Calculated properties

* methylated amorphous SiO2 with 2.8 Si-CH3/nm² and 1.4 OH/nm² (model of SiOCH), reaction O-H* + TaCl5 → O-TaCl4* + HCl, 1.45 nm² cell, gas at 10 Pa: transition-state theory on rev-vdW-DF2//r²SCAN+rVV10 (remark: this method missed its lab check on sticking probabilities; one patch of a glass that a learned potential made; the slab may have a lower form) Ea(from adsorbed state, 250 °C) in the Arrhenius rate law 0.43 eV, log k (base 10, k in s⁻¹) for the surface reaction from the adsorbed state at 250 °C 8.6, common logarithm of the rate coefficient for the reverse process (per second) at 250 °C 9.9, base-10 logarithm of the reactive sticking coefficient, 250 °C -2.3